We ran HSE06 on r2SCAN geometries on an O atom (bonded to 2 In and 1 Ga; 2.68 Å from the defect) at interstitial H (charge -1; as H on metal; nearest metals Zn at 1.6 Å, In at 2.0 Å, In at 2.7 Å, Ga at 3.1 Å and In at 3.4 Å) in a-InGaZnO (In:Ga:Zn = 3:1:1) (remark: such values missed their lab check; a learned potential made the glass; usually not the lowest form at this charge) and found that its quadrupole coupling C_Q of ¹⁷O is 3.36 MHz.
We ran LAK on r2SCAN geometries on an O atom (bonded to 1 Ga and 2 Zn at 1.81 to 1.98 Å) (the higher in coupling of 2 such) in amorphous gallium zinc oxide with an atomic Ga:Zn ratio of 1:2 (quenched, defect-free, sample ID 4) (remark: such values missed their lab check; a learned potential made the glass) and found that its quadrupole coupling C_Q of ¹⁷O is 4.75 MHz.
We ran LAK on r2SCAN geometries on an O atom (bonded to 1 In and 2 Ga; 3.27 Å from the defect) at an O vacancy with one H 3.9 Å away (charge -1; as H on metal; the missing O was bonded to 2 Ga and 1 Zn; the metals nearest to the vacant site are Ga at 1.3 Å, Ga at 2.1 Å, In at 2.1 Å, Ga at 3.3 Å and Ga at 3.4 Å) in a-InGaZnO (In:Ga:Zn = 1:2:1) (remark: such values missed their lab check; a learned potential made the glass; metals trap two of the electrons, and in HSE06 such forms are almost never as stable as charge +1) and found that its quadrupole coupling C_Q of ¹⁷O is 5.85 MHz.
When an O atom (neighbours In at 2.06 Å (which has 6 O), In at 2.13 Å (5 O), Zn at 2.14 Å (5 O), In at 2.37 Å (4 O); 3.51 Å from the defect) at an O vacancy holding one H (charge -1; as H on metal; the missing O was bonded to 2 In, 1 Ga and 1 Zn; nearest metals Ga at 1.6 Å, In at 2.1 Å, In at 2.2 Å, Zn at 2.9 Å and Zn at 3.0 Å) in a-InGaZnO (In:Ga:Zn = 3:2:1) is calculated with HSE06 on r2SCAN geometries (remark: such values missed their lab check; a learned potential made the glass; it may ionize in a larger cell; metals trap two of the electrons, and in HSE06 such forms are almost never as stable as charge +1), the quadrupole coupling C_Q of ¹⁷O is -3.10 MHz and the field-gradient asymmetry η is 0.29.
When an O atom (bonded to 3 Zn; to 4 Zn without the defect; 3.65 Å from the defect) at an O vacancy (charge +2; the missing O was bonded to 1 In, 1 Ga and 2 Zn; nearest metals Zn at 2.2 Å, Ga at 2.3 Å, Zn at 2.4 Å, In at 2.6 Å and Zn at 3.4 Å) in a-InGaZnO (In:Ga:Zn = 2:1:3) is calculated with LAK on r2SCAN geometries (remark: such values missed their lab check; a learned potential made the glass), the quadrupole coupling C_Q of ¹⁷O is 1.91 MHz.
We ran LAK on r2SCAN geometries on an O atom (bonded to 4 In; 3.42 Å from the defect) at an O vacancy with one H 3.5 Å away (charge -1; as H on metal; the missing O was bonded to 2 In and 1 Ga; the metals nearest to the vacant site are In at 1.7 Å, In at 1.8 Å, In at 2.1 Å, In at 3.0 Å and In at 3.6 Å) in a-InGaZnO (In:Ga:Zn = 4:1:1) (remark: such values missed their lab check; a learned potential made the glass; it may ionize in a larger cell; metals trap two of the electrons, and in HSE06 such forms are almost never as stable as charge +1; the sign means little, as η is near 1) and found that its quadrupole coupling C_Q of ¹⁷O is 2.77 MHz.
We ran HSE06 on r2SCAN geometries on an O atom (bonded to 1 In and 2 Ga; to 2 In and 2 Ga without the defect; 3.16 Å from the defect) at two interstitial H from a split H2 (charge 0; as one H on metal and a hydroxyl; the metals nearest to either H are In at 1.7 Å, Ga at 2.5 Å, In at 2.7 Å, In at 2.8 Å and In at 3.0 Å) in amorphous In-Ga oxide (In:Ga = 2:1) (remark: such values missed their lab check; a learned potential made the glass) and found that its quadrupole coupling C_Q of ¹⁷O is 5.34 MHz.
When an O atom (bonded to 1 In and 2 Ga; 3.98 Å from the defect) at an O vacancy holding one H (charge -1; as H on metal; the missing O was bonded to 1 In and 3 Ga; nearest metals Ga at 1.8 Å, Ga at 2.0 Å, In at 2.5 Å, Ga at 2.5 Å and Ga at 3.1 Å) in a-InGaZnO (In:Ga:Zn = 1:4:1) is calculated with HSE06 on r2SCAN geometries (remark: such values missed their lab check; a learned potential made the glass; metals trap two of the electrons, and in HSE06 such forms are almost never as stable as charge +1), the quadrupole coupling C_Q of ¹⁷O is 5.30 MHz.
When an O atom (bonded to 3 In and 1 Ga at 1.90 to 2.28 Å) in amorphous In-Ga oxide (In:Ga = 1:2) (defect-free, quenched sample 7) is calculated with r2SCAN with semicore states (remark: such values missed their lab check; a learned potential made the glass), the quadrupole coupling C_Q of ¹⁷O is 2.06 MHz.
When an O atom (bonded to 1 Ga and 3 Zn at 1.85 to 2.24 Å) in amorphous gallium zinc oxide with an atomic Ga:Zn ratio of 1:5 (quenched, defect-free, sample ID 3) is calculated with LAK on r2SCAN geometries (remark: such values missed their lab check; a learned potential made the glass), the quadrupole coupling C_Q of ¹⁷O is 3.26 MHz.
When an O atom (bonded to 1 In and 2 Ga; 3.20 Å from the defect) at an O vacancy (charge +2; the missing O was bonded to 2 In and 1 Ga; nearest metals In at 2.1 Å, In at 2.7 Å, Ga at 3.0 Å, Ga at 3.0 Å and Ga at 3.2 Å) in amorphous indium gallium oxide with an atomic In:Ga ratio of 1:1 is calculated with LAK on r2SCAN geometries (remark: such values missed their lab check; a learned potential made the glass; includes a lasting rearrangement of the glass; the sign means little, as η is near 1), the quadrupole coupling C_Q of ¹⁷O is 4.48 MHz.
When an O atom (bonded to 1 In and 3 Zn; 3.49 Å from the defect) at an O vacancy with one H 2.2 Å away (charge -1; as H on metal; the missing O was bonded to 2 Ga and 1 Zn; the metals nearest to the vacant site are Ga at 1.6 Å, Ga at 1.6 Å, Zn at 2.1 Å, Ga at 3.2 Å and Zn at 3.4 Å) in a-InGaZnO4 (cooling rate 3 K/ps) is calculated with HSE06 on r2SCAN geometries (remark: such values missed their lab check; a learned potential made the glass; metals trap two of the electrons, and in HSE06 such forms are almost never as stable as charge +1; the sign means little, as η is near 1), the quadrupole coupling C_Q of ¹⁷O is -1.01 MHz.
We ran HSE06 on r2SCAN geometries on an O atom (bonded to 3 Ga; 3.30 Å from the defect) (the higher in coupling of 2 such) at interstitial H (charge -1; as H on metal; nearest metals Ga at 1.6 Å, Ga at 2.8 Å, Ga at 2.9 Å, Ga at 3.0 Å and Ga at 3.2 Å) in amorphous Ga2O3 (remark: such values missed their lab check; a learned potential made the glass; usually not the lowest form at this charge) and found that its quadrupole coupling C_Q of ¹⁷O is 6.26 MHz.
We ran r2SCAN on an O atom (bonded to 3 In and 1 Zn; 3.14 Å from the defect) at an O vacancy (charge 0; the missing O was bonded to 3 In; nearest metals In at 1.7 Å, In at 1.8 Å, In at 2.1 Å, In at 3.5 Å and In at 3.8 Å) in amorphous indium zinc oxide with an atomic In:Zn ratio of 5:1 (remark: such values missed their lab check; a learned potential made the glass; it may ionize in a larger cell) and found that its quadrupole coupling C_Q of ¹⁷O is 1.47 MHz and its field-gradient asymmetry η is 0.30.
We ran LAK on r2SCAN geometries on an O atom (bonded to 3 In; 1.93 Å from the defect) at interstitial H (charge -1; as a hydroxyl; nearest metals In at 2.4 Å, Ga at 2.6 Å, In at 2.6 Å, In at 2.7 Å and In at 2.8 Å) in amorphous indium gallium oxide with an atomic In:Ga ratio of 3:1 (remark: such values missed their lab check; a learned potential made the glass; it may ionize in a larger cell; metals trap two of the electrons, and in HSE06 such forms are almost never as stable as charge +1) and found that its quadrupole coupling C_Q of ¹⁷O is 4.35 MHz.
When an O atom (bonded to 2 In and 2 Zn; to 2 In and 1 Zn without the defect; 3.86 Å from the defect) at interstitial H (charge +1; as a hydroxyl; nearest metals In at 2.6 Å, In at 2.7 Å, Ga at 2.7 Å, In at 2.8 Å and In at 3.0 Å) in amorphous In-Ga-Zn oxide (In:Ga:Zn = 2:1:2) is calculated with HSE06 on r2SCAN geometries (remark: such values missed their lab check; a learned potential made the glass), the quadrupole coupling C_Q of ¹⁷O is 3.94 MHz.
When an O atom (bonded to 2 Ga and 1 Zn at 1.79 to 1.97 Å) in amorphous gallium zinc oxide with an atomic Ga:Zn ratio of 2:1 (quenched, defect-free, sample ID 7) is calculated with r2SCAN with semicore states (remark: such values missed their lab check; a learned potential made the glass; the sign means little, as η is near 1), the quadrupole coupling C_Q of ¹⁷O is 5.19 MHz.
We ran r2SCAN on an O atom (bonded to 1 In and 3 Zn; 3.37 Å from the defect) at an O vacancy (charge +2; the missing O was bonded to 4 Zn; nearest metals Zn at 2.2 Å, Zn at 2.4 Å, Zn at 2.5 Å, Zn at 2.8 Å and Zn at 3.5 Å) in amorphous In-Zn oxide (In:Zn = 1:3) (remark: such values missed their lab check; a learned potential made the glass) and found that its quadrupole coupling C_Q of ¹⁷O is 3.24 MHz and its field-gradient asymmetry η is 0.70.
We ran r2SCAN on an O atom (bonded to 3 Ga; 3.17 Å from the defect) at an O vacancy with one H 3.9 Å away (charge -1; as H on metal; the missing O was bonded to 2 Ga and 2 Zn; the metals nearest to the vacant site are Ga at 1.4 Å, Ga at 1.7 Å, Ga at 2.1 Å, Ga at 3.0 Å and Ga at 3.6 Å) in amorphous gallium zinc oxide with an atomic Ga:Zn ratio of 5:1 (remark: such values missed their lab check; a learned potential made the glass; metals trap two of the electrons) and found that its quadrupole coupling C_Q of ¹⁷O is 5.63 MHz and its field-gradient asymmetry η is 0.43.
When an O atom (bonded to 1 In and 2 Ga; 3.80 Å from the defect) at an O vacancy (charge +2; the missing O was bonded to 1 In and 2 Ga; nearest metals Ga at 2.2 Å, In at 2.3 Å, Ga at 2.7 Å, Ga at 2.9 Å and Ga at 3.3 Å) in amorphous indium gallium oxide with an atomic In:Ga ratio of 1:5 is calculated with LAK on r2SCAN geometries (remark: such values missed their lab check; a learned potential made the glass), the quadrupole coupling C_Q of ¹⁷O is 6.00 MHz.
We ran LAK on r2SCAN geometries on an O atom (bonded to 3 In and 1 Zn; 3.40 Å from the defect) at interstitial H (charge -1; as a hydroxyl; nearest metals Zn at 2.3 Å, Zn at 2.4 Å, Zn at 2.7 Å, In at 2.7 Å and In at 3.0 Å) in amorphous indium zinc oxide with an atomic In:Zn ratio of 2:1 (remark: such values missed their lab check; a learned potential made the glass; it may ionize in a larger cell; metals trap two of the electrons, and in HSE06 such forms are almost never as stable as charge +1) and found that its quadrupole coupling C_Q of ¹⁷O is -1.38 MHz.
We ran LAK on r2SCAN geometries on an O atom (bonded to 2 Ga at 1.80 to 1.86 Å) in a-InGaZnO (In:Ga:Zn = 2:3:1) (quenched, defect-free, sample ID 4) (remark: such values missed their lab check; a learned potential made the glass) and found that its quadrupole coupling C_Q of ¹⁷O is -4.92 MHz.
We ran LAK on r2SCAN geometries on an O atom (bonded to 4 Zn at 1.86 to 2.06 Å) in amorphous indium zinc oxide with an atomic In:Zn ratio of 1:5 (quenched, defect-free, sample ID 5) (remark: such values missed their lab check; a learned potential made the glass; the sign means little, as η is near 1) and found that its quadrupole coupling C_Q of ¹⁷O is 1.74 MHz.
When an O atom (neighbours In at 2.04 Å (which has 5 O), In at 2.06 Å (6 O), In at 2.07 Å (5 O); 2.57 Å from the defect) at an O vacancy holding one H (charge +1; as H on metal; the missing O was bonded to 4 In; nearest metals In at 2.1 Å, In at 2.1 Å, In at 2.4 Å, In at 2.5 Å and In at 3.5 Å) in am-In2O3 is calculated with r2SCAN (remark: such values missed their lab check; a learned potential made the glass), the quadrupole coupling C_Q of ¹⁷O is 5.65 MHz and the field-gradient asymmetry η is 0.28.
We ran r2SCAN on an O atom (bonded to 1 In, 1 Ga and 2 Zn; 3.32 Å from the defect) at an O vacancy holding one H (charge +1; as H on metal; the missing O was bonded to 4 Zn; nearest metals Zn at 1.9 Å, Zn at 1.9 Å, Zn at 1.9 Å, Zn at 2.2 Å and Ga at 3.4 Å) in amorphous In-Ga-Zn oxide (In:Ga:Zn = 5:1:6) (remark: such values missed their lab check; a learned potential made the glass) and found that its quadrupole coupling C_Q of ¹⁷O is 2.33 MHz and its field-gradient asymmetry η is 0.42.
When an O atom (bonded to 2 In, 1 Ga and 1 Zn; 2.90 Å from the defect) at an O vacancy holding one H (charge -1; as H on metal; the missing O was bonded to 1 In, 1 Ga and 2 Zn; nearest metals Ga at 1.7 Å, Zn at 1.9 Å, Zn at 1.9 Å, In at 2.6 Å and Ga at 3.2 Å) in a-InGaZnO (In:Ga:Zn = 4:2:3) is calculated with LAK on r2SCAN geometries (remark: such values missed their lab check; a learned potential made the glass; metals trap two of the electrons, and in HSE06 such forms are almost never as stable as charge +1), the quadrupole coupling C_Q of ¹⁷O is -2.06 MHz.
We ran HSE06 on r2SCAN geometries on an O atom (bonded to 1 Ga and 2 Zn; 3.22 Å from the defect) at an O vacancy (charge +2; the missing O was bonded to 2 Ga and 1 Zn; nearest metals Ga at 1.8 Å, Zn at 2.5 Å, Ga at 2.6 Å, Ga at 2.7 Å and Ga at 3.4 Å) in amorphous gallium zinc oxide with an atomic Ga:Zn ratio of 1:1 (remark: such values missed their lab check; a learned potential made the glass; includes a lasting rearrangement of the glass) and found that its quadrupole coupling C_Q of ¹⁷O is 5.42 MHz.